Simulation summary

## freestanding (111)-oriented HfO₂ thin film 6 cation layers thick, cut from the ferroelectric orthorhombic Pca2_1 phase, polar axis c, with 1 × (OH⁻ added on the positive face and H⁺ added on the negative face), doped with 1 Si for Hf per 45 Å² cell, dopants in the outermost cation layer at the polarization's positive face
r2SCAN+rVV10 results
remark: not checked against measurements
ΔE_sol (reactant α-cristobalite, product m-HfO₂): 0.816 eV per Si